PBEsol predicts that ruthenium incorporated on the tin sublattice in Cu₂SnTe₃ in Cm (1 in 5) has a DOS within ~0.4 eV of EF of 0.289 states/eV per atom.
r2SCAN predicts that Co substituting for Ni in Ti3Ni2Si4 in C2/m (1 in 8) has a DOS within ~0.4 eV of EF of 0.537 states/eV per atom.
BLYP predicts that tantalum incorporated on the hafnium sublattice (site 3 of 3) in Hf₅Ti₂C₇ in P-1 (1 in 10) has a DOS within ~0.4 eV of EF of 0.165 states/eV per atom.
r²SCAN+D3(BJ) gives gallium incorporated on the indium sublattice in CaZnIn in Pnma (1 in 8) a DOS within ~0.4 eV of EF of 0.377 states/eV per atom.
r²SCAN+SOC predicts that chlorine incorporated on the oxygen sublattice (site 3 of 3) in Ba₆O₅F in C2/m (1 in 15) has a DOS within ~0.4 eV of EF of 0.220 states/eV per atom.
PBEsol predicts that aluminum incorporated on the silicon sublattice (site 4 of 4) in Nb₄IrPd₃Si₄ in Pm (1 in 8) has a DOS within ~0.4 eV of EF of 0.518 states/eV per atom.
vdW-DF-cx predicts that Ag substituting for Rh (site 5 of 7) in RhCo in P3m1 (4.76% Ag) has a DOS within ~0.4 eV of EF of 1.332 states/eV per atom, a spin polarization near the Fermi level of -13.79 %, a M_tot per cell of 39.69 μ_B and a highest spin moment of any atom of 1.773 μ_B.
PBEsol gives a neutral vanadium vacancy (next to 2 C and 4 N) in Ti₄V₃C₂N₅ in P-1 (28-atom cell) a DOS within ~0.4 eV of EF of 0.388 states/eV per atom.
MS-B86bl predicts that scandium incorporated on the yttrium sublattice in Mg₆YTi in P4/mmm (1 in 4) has a DOS within ~0.4 eV of EF of 0.648 states/eV per atom, a spin polarization near the Fermi level of 1.59 %, a M_tot per cell of 9.217 μ_B and a highest spin moment of any atom of 1.422 μ_B.
PBEsol predicts that a neutral tellurium vacancy (4-fold site) in Pd₃Te₄ in C2/m (28-atom cell) has a DOS within ~0.4 eV of EF of 0.503 states/eV per atom.
LDA predicts that CuTi₂Sb₃ in P-4m2 has a DOS within ~0.4 eV of EF of 0.740 states/eV per atom.
r2SCAN predicts that LaRu₂Sb₂ in P4/nmm has a DOS within ~0.4 eV of EF of 0.599 states/eV per atom.
PBEsol gives copper incorporated on the nickel sublattice in Tb₂NiAs₂ in P6₃/mmc (1 in 6) a DOS within ~0.4 eV of EF of 2.607 states/eV per atom, a spin polarization near the Fermi level of -88.61 %, a M_tot per cell of 71.93 μ_B and a highest spin moment of any atom of 5.885 μ_B.
HSE06 gives HfCoIn₅ in P4/mmm a DOS within ~0.4 eV of EF of 0.356 states/eV per atom.
AM05 predicts that phosphorus incorporated on the silicon sublattice (site 8 of 8) in Si₄CGe₃ in Pmm2 (6.25% P) has a DOS within ~0.4 eV of EF of 0.134 states/eV per atom.
r²SCAN+rVV10 gives platinum incorporated on the cobalt sublattice in Mn₂CoGa in F-43m (1 in 8) a DOS within ~0.4 eV of EF of 0.336 states/eV per atom, a spin polarization near the Fermi level of 18.53 %, a M_tot per cell of 65 μ_B and a highest spin moment of any atom of 3.763 μ_B.
PBEsol predicts that ruthenium incorporated on the rhodium sublattice in RhIrAl₄ in P4/mmm (1 in 4) has a DOS within ~0.4 eV of EF of 0.339 states/eV per atom.
rVV10 gives gallium incorporated on the vanadium sublattice (site 2 of 2) in TaV₂SnS₈ in P2/m (1 in 4) a DOS within ~0.4 eV of EF of 0.431 states/eV per atom, a spin polarization near the Fermi level of 56.22 %, a M_tot per cell of 3.415 μ_B and a highest spin moment of any atom of 1.374 μ_B.
r²SCAN+rVV10 predicts that Sr2Hg4In2BiSb in Cm has a DOS within ~0.4 eV of EF of 0.265 states/eV per atom.
optPBE-vdW predicts that Cu substituting for Rh in RhPd6Ni in P4/mmm (1 in 4) has a DOS within ~0.4 eV of EF of 1.586 states/eV per atom, a spin polarization near the Fermi level of -21.97 %, a M_tot per cell of 10.81 μ_B and a highest spin moment of any atom of 0.862 μ_B.
PBEsol predicts that copper incorporated on the nickel sublattice in IrNi₂ in I4/mmm (1 in 18) has a DOS within ~0.4 eV of EF of 1.640 states/eV per atom.
LAK gives WCo₂Pt in Cmcm a DOS within ~0.4 eV of EF of 0.902 states/eV per atom.
r²SCAN+rVV10 gives iron incorporated on the molybdenum sublattice (next to 6 Te) in NbMo₃Se₄Te₄ in P3m1 (8.33% Fe) a DOS within ~0.4 eV of EF of 0.259 states/eV per atom, a spin polarization near the Fermi level of 15.88 % and a highest spin moment of any atom of 2.645 μ_B.
r²SCAN+SOC predicts that SrCa5Zn6 in Cmmm has a DOS within ~0.4 eV of EF of 0.630 states/eV per atom.
HSE06 gives a neutral As interstitial in Mo4As3P in Pm (32-atom cell) a DOS within ~0.4 eV of EF of 0.442 states/eV per atom.
v2-sregTM gives neutral antisite aluminum on the titanium sublattice in ScTiAl₆ in P4/mmm (64-atom cell) a DOS within ~0.4 eV of EF of 0.412 states/eV per atom.
TM predicts that a neutral Se interstitial in HfTaSe in P4/nmm (24-atom cell) has a DOS within ~0.4 eV of EF of 0.350 states/eV per atom.
HSE06 predicts that Al substituting for Hg (4-fold site) in Cs5Hg19 in I4/m (1 in 19) has a DOS within ~0.4 eV of EF of 0.389 states/eV per atom.
PBEsol predicts that CaSc₂In₃ in P4/mmm has a DOS within ~0.4 eV of EF of 0.694 states/eV per atom.
rev-vdW-DF2 gives lutetium incorporated on the ruthenium sublattice in B2 RuAl (1 in 16) a DOS within ~0.4 eV of EF of 0.752 states/eV per atom.
HSE06 predicts that a neutral Si vacancy (next to 6 Ni and 3 Ti) in TiNiSi in P-62m (27-atom cell) has a DOS within ~0.4 eV of EF of 0.409 states/eV per atom.
optB88-vdW predicts that Pt₂S₂SeTe in Cm (remark: doubtful: the average over energy may be far from the value at the Fermi level itself, and can even change the other way) has a DOS within ~0.4 eV of EF of 0.227 states/eV per atom.